Calculated properties

When Ba3Mo2O9 [R-3m] is calculated with vdW-DF-cx, the effective mass of electrons is 1.00 m₀.
We ran hybrid DFT (HSE06) on RhSbSe4 [C2/m] (remark: doubtful: the gap is so narrow that the bands may be inverted) and found that its effective mass of electrons is 1.09 m₀.
We ran AK13 on C6H6N2O2Te [P-1] (under biaxial strain of +2% in the (001) plane) and found that its effective mass of electrons is 2.82 m₀.
When Tl2GeClBr3 [Immm] is calculated with rSCAN, the effective mass of electrons is 0.16 m₀.
When Ba2Mg2Sb3 [C2/m] (uniaxially strained by +0.5% along [001]) is calculated with DFT (r2SCAN) (remark: doubtful), the effective mass of electrons is 0.47 m₀.
When MgHgZn2S3Se [Cm] is calculated with DFT (PBEsol), the effective mass of electrons is 0.12 m₀.
We ran DFT (LDA) on C22H24S2 [P-1] (at 1.5 GPa) and found that its effective mass of electrons is 4.55 m₀.
When Pb5Se4Te [P-3m1] is calculated with DFT (PBEsol), the effective mass of electrons is 0.20 m₀.
We ran DFT (LDA) on YLiO2 [P63/mmc] and found that its effective mass of electrons is 0.51 m₀.
We ran N12-SX on InTlF6 [R-3] and found that its effective mass of electrons is 0.52 m₀.
When SrSnO3 [Imma] (+2% biaxial strain in the (100) plane, other dimensions held) is calculated with LMBJ, the effective mass of electrons is 0.36 m₀.
When CsBiF4 [C2] is calculated with DFT (r2SCAN) (remark: doubtful), the effective mass of electrons is 1.38 m₀.